compound & space group & system & theory & remark & result \\
\hline
β-Ga2O3 & C2/m & Zn on Ga's site next to interstitial H, charge 0, on the Ga site with 4 O at 1.84 to 1.87 Å, atom: O with 2 Ga at 1.81 to 1.88 Å and 1 Zn at 1.91 Å, 1.9 Å from the defect & r²SCAN ΔSCF & such values missed their lab check & O 1s core-level shift relative to the same site in the perfect crystal -0.68 eV; O 1s core-level binding energy shift relative to the average over O sites in the perfect crystal -0.56 eV; initial-state O 1s binding-energy shift with respect to the corresponding site in the pristine crystal -0.66 eV; screening contribution to the O 1s binding-energy shift with respect to the corresponding site in the pristine crystal -0.02 eV \\
amorphous In-Ga-Zn-O (In:Ga:Zn = 1:1:2) & - & O atom (neighbours Zn at 1.96 Å (which has 3 O), Zn at 2.07 Å (5 O), In at 2.11 Å (5 O), Zn at 2.16 Å (5 O), In at 2.63 Å (6 O); 2.66 Å from the defect) at interstitial H (charge -1; as H on metal; nearest metals Zn at 1.7 Å, Zn at 1.7 Å, Zn at 2.7 Å, In at 2.9 Å and Zn at 3.0 Å) & HSE06 ΔSCF on r²SCAN geometries & not checked against measurements; a learned potential made the glass; usually not the lowest form at this charge; without the cell's charged background, about 0.2 eV higher per unit of positive charge & O 1s XPS binding energy shift vs. the mean over O atoms in the defect-free film -0.22 eV \\
HfSiO4 & I41/amd & N on O's site next to a vacancy of O, charge -1, atom: O with 1 Si at 1.64 Å and 2 Hf at 2.08 to 2.29 Å, 2.5 Å from the defect & PBEsol ΔSCF on r²SCAN geometries & such values missed their lab check & ΔE$_{B}$(O 1s) relative to the perfect crystal -0.64 eV \\
amorphous In-Ga-Zn oxide (In:Ga:Zn = 2:1:1) & - & O atom (neighbours Zn at 1.86 Å (which has 3 O), In at 2.19 Å (5 O), In at 2.28 Å (5 O), In at 2.47 Å (6 O); 3.86 Å from the defect) at an O vacancy (charge 0; the missing O was bonded to 3 In and 1 Ga; nearest metals In at 1.5 Å, In at 1.9 Å, Ga at 2.4 Å, In at 2.8 Å and Zn at 3.2 Å) & r²SCAN ΔSCF & not checked against measurements; a learned potential made the glass; includes a lasting rearrangement of the glass & O 1s XPS binding energy shift vs. the mean over O atoms in the defect-free film 0.32 eV \\